{"formula": "H3O⁺-assisted hydrolysis of the Hf–N bond of Hf(OH)3-NH2 (a model cluster for the oxidized hafnium nitride surface) in water", "case": "3 extra explicit H2O, [etchant] = 1 M, hydrolysis pathway", "xc": "LC-ωPBE-D3(BJ)/SMD//B3LYP-D4", "remark": "this method missed its lab check; the metal has fewer neighbors than in many solids, so may react far more easily than its film; the metal may hold too few waters; ωB97M-V's barriers on metals are below measured ones", "Δ‡G at 25 °C (greatest increase from the reactants or any preceding local minimum) [kJ mol⁻¹]": 52.8, "log10 of the per-bond transition state theory rate in s⁻¹ at 25 °C in 1 M etchant": 3.5}
{"formula": "bare C54-TiSi2(001)", "case": "surface Si atom (bonded to 3 Si and 4 Ti, and to C of the adsorbate; 0.2 Å above the adsorbate-free surface's top heavy atom) beside intact adsorbed acetylacetone (enol), coverage 0.64 per nm²", "xc": "PBEsol ΔSCF on r²SCAN+rVV10 geometries", "remark": "its lab check passed, but had no case like this; the thin slab distorts; the surface is metastable, as it has a lower form", "Fermi-referenced Si 2p3/2 XPS binding energy calibrated to a single measured peak [eV]": 99.57, "Si 2p3/2 chemical shift referenced to the substrate's own Si 2p3/2 line [eV]": 0.41}
{"formula": "the reaction Ir(EtCp)(cod)* → Ir(cyclo[CCH2CH2CHCHCH2CH2CH])(EtCp)* + H* on Ir(111) precovered with 1.2 (EtCp) per nm²", "case": "1.61 nm² cell, cod: 1,5-cyclooctadiene", "xc": "r²SCAN+rVV10//rev-vdW-DF2", "remark": "the same calculation in rev-vdW-DF2 missed its lab check on clean surfaces' barriers", "intrinsic activation energy of the surface step, from the adsorbed reactant [eV]": 0.62}
{"formula": "otherwise H-covered 4H-SiC(0001)", "case": "reaction SiCl3CH3(g) → SiCl2CH3* + Cl* (dissociative adsorption) at two neighbouring top atoms (bare Si and bare Si), surface cell area 0.98 nm²", "xc": "RPBE//r²SCAN+rVV10", "remark": "r2SCAN+rVV10 missed its lab check on barriers; a spin crossing wasn't calculated; a structure isn't fully relaxed; its electronic state is in doubt", "Ea from the adsorbed state [eV]": 0.52, "effective energy barrier (largest climb from any state to any later state on the path) [eV]": 0.69}
{"formula": "the gas-phase reaction Se(NMe2)2 → Se(NMe2) + NMe2", "xc": "ωB97M(2)//PBE0-D3(BJ)", "remark": "not checked against measurements", "BDE_298 [kJ mol⁻¹]": 189.5}
{"formula": "wurtzite GaN", "sg": "P6_3mc, hexagonal", "case": "point defect W_Ga, N↑ − N↓ equivalent to 0 μB at q = +3 and 1 μB at q = +2", "xc": "hybrid DFT (HSE06)", "remark": "such barriers missed their lab check, and real ones can be far lower", "Marcus barrier for electron capture in charge state +3 [eV]": 0.47, "Eb,p (classical, CC diagram, q = +2 before capture) [eV]": 0.26, "Marcus-theory energy barrier to hole capture, initial charge +2 [eV]": 0.26}
{"formula": "amorphous Al2O3 surface with 7.2 F atoms per nm²", "case": "reaction F* + MoOCl4 → Cl* + MoOFCl3, 1.11 nm² surface unit cell", "xc": "rev-vdW-DF2//r²SCAN+rVV10", "remark": "r2SCAN+rVV10 missed its lab check on barriers; a lower path may exist; includes a rearrangement of the surface; one patch of a glass that a learned potential made; the slab has a lower form", "activation barrier relative to the adsorbed state [eV]": 1.07}
{"formula": "anatase-type TiO2 with Ti-site co-doping by 2 Al and 2 Ta per 8 formula units", "case": "stress-free C222 structure, lowest-energy arrangement identified", "xc": "r²SCAN+rVV10", "remark": "not checked against measurements", "average Ti bond length [Å]": 1.946, "effective coordination number (ECN) of titanium": 5.9, "average Ta bond length [Å]": 1.971, "effective coordination number (ECN) of tantalum": 6, "average Al bond length [Å]": 1.904, "effective coordination number (ECN) of aluminum": 6}
{"formula": "perovskite CaTiO3 with 2 Ga for Ti and 1 O vacancy in 8 formula units", "case": "lowest arrangement found, stress-free, space group Pm, pseudocubic axes a ≤ b ≤ c, single domain at 0 K and fixed strain", "xc": "DFT-PBEsol", "remark": "the same calculation in r2SCAN+rVV10 missed its lab check; functionals disagree over twofold along one direction; the cell is polar, so this may be a frozen ferroelectric's response; r2SCAN+rVV10 overestimates undoped CaTiO3's permittivity", "average static permittivity ⟨εs⟩": 160, "static κ along the a axis": 86.9, "total (electronic + ionic) dielectric constant along b": 83.0, "static permittivity εc": 309}
{"formula": "Al", "sg": "Fm-3m, cubic", "case": "1/2[1-10](110) slip", "xc": "LDA on r²SCAN geometries", "remark": "not checked against measurements", "unstable stacking fault energy γ_usf with relaxation only normal to the slip plane [mJ/m²]": 492}
{"formula": "BiBa2Sb2", "sg": "Immm, orthorhombic", "case": "r2SCAN-relaxed structure, a < b < c", "xc": "r²SCAN+SOC", "remark": "without dispersion, so weakly bound layers or chains may lie too far apart", "G/A (ballistic) across (001) [×10¹⁵ S/m²]": 0.0550, "G/A (ballistic) across (100) [×10¹⁵ S/m²]": 0.178, "G/A (ballistic) across (010) [×10¹⁵ S/m²]": 0.387, "G/A (ballistic) across (110) [×10¹⁵ S/m²]": 0.273, "G/A (ballistic) across (101) [×10¹⁵ S/m²]": 0.165, "G/A (ballistic) across (011) [×10¹⁵ S/m²]": 0.313}
{"formula": "the aqueous cleavage of the Si-Si bond of Si(SiH3)F2-SiH3 (a cluster model of silicon) by OH⁻ with N(CH3)4⁺", "case": "3 further explicit waters, etchant at 1 mol/L, its parts already together, associative path", "xc": "ωB97M-V/SMD//B3LYP-D4", "remark": "this method missed its lab check", "relative Gibbs energy of the pre-reactive complex (25 °C, separated reactants as zero) [kJ mol⁻¹]": 25.7, "Gibbs free energy change for forming the intermediate adduct from the separated reactants at 25 °C [kJ mol⁻¹]": -60.9, "free energy of the second transition state (Si–Si bond breaking with hydrogen transfer) with respect to the isolated reactants at 25 °C [kJ mol⁻¹]": -19.8, "Gibbs free energy change from the separated reactants to the product complex at 25 °C [kJ mol⁻¹]": -176.3}
{"formula": "a free-standing (001) film of 6 cation layers cut from monoclinic (P21/c) HfO2", "case": "2×1 cell, bare, doped with 1 Ti for Hf per 53 Å² cell, dopants in the outermost cation layer", "xc": "r²SCAN+rVV10", "remark": "not checked against measurements", "dissolution energy of rutile TiO2 with displaced host cations forming monoclinic HfO2 [eV per Ti]": -0.313, "E_vac offset change vs. undoped film (dopant-side face − far face) [eV]": 0.03}
{"formula": "aqueous-phase HF attack cleaving the Nb–N linkage of the NbO(OH)2-NHNbO(OH)2 cluster representing an oxidized niobium nitride surface", "case": "3 added explicit waters, c(etchant) = 1 mol/L, via initial addition of the new group to the metal", "xc": "ωB97M-V/C-PCM//B3LYP-D4", "remark": "this method missed its lab check; the metal has fewer neighbors than in many solids, so may react far more easily than its film; the metal may hold too few waters; ωB97M-V's barriers on metals are below measured ones; forms with a further bridge, which can be much lower, were left out", "Δ‡G at 25 °C (greatest increase from the reactants or any preceding local minimum) [kJ mol⁻¹]": 49.4, "log10 of the per-bond transition state theory rate in s⁻¹ at 25 °C in 1 M etchant": 4.1}
{"formula": "isolated Mo adatom on Ru(0001) with 25% Pb in the top layer", "xc": "transition-state theory on RPBE with PBEsol's prefactor", "remark": "not checked against measurements; the adatom is metastable, as it's lower once it enters or rearranges the surface; the added element's arrangement is assumed", "k_hop per path along the easiest direction (T = 25 °C) [s⁻¹]": 6.1e-18, "k_hop per path along the easiest direction (T = 100 °C) [s⁻¹]": 6e-12, "k_hop per path along the easiest direction (T = 250 °C) [s⁻¹]": 4e-05, "k_hop per path along the easiest direction (T = 400 °C) [s⁻¹]": 0.25}
{"formula": "O vacancy in amorphous In–Ga–Zn–O with a cation ratio In:Ga:Zn of 10:1:1", "case": "Δμ = 0 relative to ½O2, EF = CBM, sample 3 with 177 atoms", "xc": "hybrid DFT (HSE06)", "remark": "a learned potential made the glass; not checked against measurements; corrected for the glass's own relaxation", "formation energy E^f[X^q] of the lowest-energy site, q = +2 [eV]": 0.76}